| Formula | Case | Theory | Remark | a<sub>iso</sub>(¹¹B) [MHz] | A<sub>dip</sub>(¹¹B) (A∥ = A<sub>iso</sub> + 2A_dip) [MHz] |
|---|---|---|---|---|---|
| h-BN | V<sub>N</sub>-Be<sub>B</sub> pair, at the measured lattice, charge +1, spin 1/2, about Cs symmetry, nucleus: B with 3 N at 1.42 to 1.45 Å, 2.53 Å from the atom with the most spin | r²SCAN on HSE06 geometries | this charge is never the stable one; in a test radical the isotropic part was over 25% off the all-electron value | 24.9 | 1.66 |